{"compound": "Lu3PtAu2Sn3", "space_group": "Imm2", "method": "phonons alone in r2SCAN, at 300 K", "electron λ_mfp (300 K, r2SCAN) [nm]": 13.6}
{"compound": "ReIrB2", "space_group": "Imm2", "method": "r²SCAN", "G [GPa]": 193, "Young's modulus E [GPa]": 490}
{"compound": "CuCdBS3", "space_group": "Cc", "method": "DD-RSH-CAM with spin-orbit coupling", "calculated excess of the smallest direct bandgap over the fundamental bandgap at the DD-RSH-CAM level [eV]": 0.40}
{"compound": "CuPN2", "space_group": "I-42d", "method": "HSE", "volume [Å3/atom]": 10}
{"compound": "KSiAs", "space_group": "P63mc", "method": "r2SCAN+rVV10", "B_0 [GPa]": 41}
{"compound": "AgCuAl2S4", "space_group": "I-42m", "method": "HSE", "calculated E_g (direct) [eV]": 2.60, "bandgap calculated with spin–orbit coupling (SOC) [eV]": 2.58, "crystal density [g/cm3]": 3.68, "formation energy with respect to competing phases [meV per atom]": 38}
{"compound": "palmierite-type strontium orthovanadate", "method": "HSE", "calculated E_g [eV]": 5.4, "experiment": "optical gap = 3.85 eV (rhombohedral, fundamental absorption boundary, optical absorption)"}
{"compound": "FeCoNi2", "space_group": "Pmmn", "method": "phonons alone in PBEsol, with the spins held in order, at 300 K", "electron MFP for e-ph scattering ℓ_e-ph(300 K) [nm]": 57.4, "phonon contribution to the electrical resistivity at 300 K [μΩ·cm]": 2.58}
{"compound": "AgAlSi2As4", "space_group": "I-42m", "method": "HSE", "highest Γ-point phonon frequency without LO–TO splitting (HSE06) [1/cm]": 432, "band strength A of the most intense infrared absorption with the HSE06 hybrid functional [km/mol per formula unit]": 876, "ΣI_IR/V (all modes, HSE06) [km/mol per Å³]": 11.54, "strongest IR line intensity normalized to the sum of all IR intensities, calculated with HSE06 [%]": 43, "HSE06 frequency of the most intense IR mode [1/cm]": 369}
{"compound": "ZnGa2GeN4", "space_group": "Pmn21", "method": "r²SCAN", "crystal density [g/cm3]": 6.10, "formation energy with respect to competing phases [meV per atom]": -1, "cohesive energy (E_coh) [eV per atom]": 4.27}
{"compound": "huntite-type yttrium gallium borate", "method": "HSE06 with spin-orbit coupling", "calculated E_g [eV]": 6.9}
{"compound": "Ti3WC4", "space_group": "P63/mmc", "system": "spin-orbit: if heavy", "method": "the Boltzmann equation for a metal (r2SCAN, scaled by Ziman's formula, with PBEsol's spin-orbit correction)", "r2SCAN Ziman electron-phonon resistivity at 77 K, SOC-corrected where applicable [μΩ·cm]": 2.80}